{"compound": "Mo₈Cr", "space_group": "I4/mmm, no. 139", "method": "LDA", "DOS within ~0.4 eV of E_F [states/eV per atom]": 0.728}
{"compound": "Y4N2STe2", "space_group": "C2/m", "method": "r²SCAN+D3(BJ)", "calculated bandgap [eV]": 1.1}
{"compound": "Sr₂MgTeO₆", "space_group": "C2/m, no. 12", "system": "S incorporated on the O sublattice (5-fold site), 1 in 24", "method": "HISS", "calculated max. energy gap near E_F [eV]": 5.213, "calculated HOMO-LUMO energy gap ΔE_HL [eV]": 5.213}
{"compound": "Cd₄ZnHg₃Se₄Te₄", "space_group": "Cm, no. 8", "method": "PBEsol", "formation enthalpy [eV atom⁻¹]": -0.3}
{"compound": "AuBi2Sb", "space_group": "R-3m", "method": "PET-OMAD-S (machine-learned potential)", "mean atomic volume [A^3/atom]": 28}
{"compound": "PdTeI(001)", "space_group": "P4₂/mmc, no. 131", "system": "11.2 Å film", "method": "r²SCAN", "surface energy γ [J/m^2]": 0.1}
{"compound": "Sc₂ZrZn", "system": "(110)-oriented slab, about 9 Å thick (on the ordered crystal's own axes), with Al for the outermost Sc", "method": "PBEsol", "average nearest-neighbor distance ⟨d_NN⟩ [Å]": 2.823, "thickness between the outermost atoms [Å]": 6.888, "first-neighbor distance from a substitutional site to the film's host atoms [Å]": 2.740}
{"compound": "Zn₆S₅Se(100)", "space_group": "C2, no. 5", "system": "11.5 Å film", "method": "LDA", "remark": "doubtful: it includes the strain energy of another functional's geometry", "surface energy γ [J/m^2]": 0.6}
{"compound": "In₅GaTeSe₅", "system": "neutral In vacancy defect (site 3 of 5) in a sheet, 36-atom cell", "method": "PBEsol", "remark": "doubtful", "work function Φ [eV]": 5.5}
{"compound": "PtNi₂(001)", "space_group": "I4₁/amd, no. 141", "system": "5.5 Å film", "method": "PBEsol", "DOS within ~0.2 eV of E_F [states/eV per atom]": 1.521, "largest single-site spin moment (m_max) [Bohr magnetons]": 0.833}
{"compound": "Fe3Co2Ni7", "space_group": "Pmmm", "method": "r²SCAN", "remark": "doubtful: it includes the strain energy of another functional's geometry", "formation enthalpy [eV atom⁻¹]": -0.1}
{"compound": "MgZnPbMnO6", "space_group": "R3", "method": "PBEsol", "net magnetic moment μ [Bohr magnetons per atom]": 0.3}
{"compound": "HfPd₂Au(110)", "space_group": "P4/mmm, no. 123", "system": "7.3 Å film", "method": "PBEsol", "DOS within ~0.2 eV of E_F [states/eV per atom]": 0.439}
{"compound": "AgCu₈Se₆", "space_group": "R3̄, no. 148", "system": "neutral Cu vacancy defect (7-fold site), 30-atom cell, from the pure elements", "method": "LDA", "remark": "doubtful: it includes the strain energy of another functional's geometry", "E_form [eV]": 0.1}
{"compound": "AuAlS₂(001)", "space_group": "C2/c, no. 15", "system": "14.6 Å film", "method": "HSE06", "E_vac − E_VBM [eV]": 6.1}
{"compound": "K₃Cl₂I(112̄0)", "space_group": "P3̄m1, no. 164", "system": "4.6 Å film", "method": "r²SCAN", "surface energy γ [J/m^2]": 0.2}